At the PET-OMat-S (machine-learned potential) level, La2Co4MgZn [Amm2] shows a formation energy of 0.06 eV per atom.